First-principles data

Crystal, Space group, System, Method, Result
ZnNaP, No. 62, -, DFT-HSE06, calculated band gap 1.99 eV
CaPd2Ga2, I4/mmm, -, DFT-PBE, volume 19.3 Å³ per atom
ThBiTe, No. 129, -, vdW-DF-cx, volume 30.5 Å³ per atom
Ba3ONBr, No. 156, start: r²SCAN, derived from G0W0 from r2SCAN, calculated mismatch between the G0W0 gap and 2.3 eV 0.07 eV
AuTi2N, No. 194, -, DFT-r2SCAN, magnetic moment 0.00 μB per atom
MgCo6P4, P-6m2, -, DFT-r2SCAN, plasmonic quality −ε1/ε2 at 532 nm 0.00; reflectance at 532 nm 48 %; transmittance of daylight through a film 10 nm thick 25 %; contrast of the reflectance between polarisations at 532 nm 8 points
Bi2O6C4, No. 12, -, "r2SCAN, of the electrons alone, at long wavelengths", birefringence 0.333; refractive index 2.087
IrMgLi2Ge, No. 160, -, DFT-r2SCAN, volume 14.7 Å³ per atom
Ti2NaCO2, No. 164, -, "phonons alone in PBEsol, at 300 K", mean free path of electrons at 300 K 7.1 nm
NH4AgCl4, No. 81, -, r2SCAN+rVV10, calculated band gap 1.05 eV
C14 Laves phase BaNa2, -, "wavelength: 633, thickness: 10", DFT-r2SCAN, yellowness b* 9; chroma C* 9; share of sunlight that a flat surface absorbs 27 %; transmittance of daylight through a film 10 nm thick 64 %; width of the hyperbolic range of photon energy 0.00 eV; contrast of the reflectance between polarisations at 633 nm 5 points
Pd5CdP, P4/mmm, -, DFT-r2SCAN, calculated band gap 0.00 eV